Calculated properties

At the LDA level, LiPbPtY (F-43m) shows a lowest optical phonon at the zone centre (negative if imaginary) of 108.3 cm⁻¹.
At the HSE06 level, Ca4S2SeTe (Pmmm) shows a lowest optical phonon at the zone centre (negative if imaginary) of 72.99 cm⁻¹.